Within HSE06@PBE, LaYAl2O6 (lanthanum yttrium aluminum oxide) (I-42m) (-0.8% uniaxial strain along [100]) is found to have a calculated smallest direct gap of 5.412 eV.